Computed values

With r2SCAN on HSE06 geometries, we obtain for a Zr monovacancy in monoclinic zirconium oxide (P21/c) (charge -1, spin 1/2, about C1 symmetry, nucleus: Zr with 7 O at 2.03 to 2.29 Å, 3.13 Å from the atom with the most spin) (remark: the state is in doubt; the isotropic part lacks core polarization; in a test radical the isotropic part was over 25% off the all-electron value) a ⁹¹Zr dipolar hyperfine term T (A∥ = a_iso + 2T) of -0.65 MHz.
Calculations on F incorporated on the O sublattice adjacent to an interstitial H atom in hafnium zirconate (Pc) (polar orthorhombic phase, Hf and Zr in alternate (001) planes, charge +1, spin 1/2, on the O site with 1 Hf and 2 Zr at a mean 2.11 Å, about C1 symmetry, nucleus: Zr with 6 O at 2.10 to 2.40 Å and 1 F at 2.20 Å, with the most spin) with DD-PBE0 on HSE06 geometries (remark: hardly checked against measurements for such a metal; this charge is never the stable one; the orbital term is left out, and may be large; the isotropic part lacks core polarization) yield a ⁹¹Zr dipolar hyperfine term T (A∥ = a_iso + 2T) of -12.9 MHz.